Calculated properties

With rev-vdW-DF2, we obtain for the reaction Rh(CH2CHCHCH2)(Cp)* → Rh(CH2CHCHCH2)* + (Cp)* on Rh(211) precovered with 7.9 NH per nm² (cell cross-section 1.78 nm^2) a transition-state Rh–C bond length for the bond being broken of 2.63 Å, a rigid-slab imaginary frequency at the first-order saddle point, given as a positive number of 60 cm-1, a net Bader charge of the adsorbate at the transition state of -0.37 e and a ΔZPE‡ (forward) of -0.16 eV.